| Formula | System | Theory | Remark | Result |
|---|---|---|---|---|
| clean P-terminated Si(001)-(2×1) | neutral Bi atom on Si's site, 2.36 nm² simulation cell | r2SCAN+rVV10 | this method missed its lab check | segregation energy from layer 9 to layer 2, negative if favorable -1.04 eV; energy of the atom in the third layer between the dimer rows relative to the ninth layer -0.51 eV; segregation energy from the ninth to the fourth atomic layer (between the dimer rows), negative if favourable -0.33 eV; ΔE(9→4) under a dimer row, negative when favorable 0.27 eV; segregation energy from the ninth to the sixth atomic layer, negative if favourable -0.02 eV |
| clean Si(001)-2×1 with +3.0% in-plane biaxial strain | neutral Ga atom on Si's site, 2.51 nm² simulation cell | RPBE//r2SCAN+rVV10 | r2SCAN+rVV10 missed its lab check; a bare dimer is flat rather than buckled in some state; a structure isn't fully relaxed; its electronic state is in doubt; on this stretched face a flat dimer may be lower; the reference has a trapped carrier, so it depends on that one's depth | segregation energy from layer 9 to layer 2, negative if favorable -0.62 eV |